Computed values

formula; space group; case; method; result
Cs2Cd2AsBi; P4mm; -; revTPSS; DOS within ~0.2 eV of E_F 0.072 states/eV per atom
AuAlSnSe4; C2; ordered, space group I-4; GW (G0W0 from HSE06); calculated band gap E_g 1.5 eV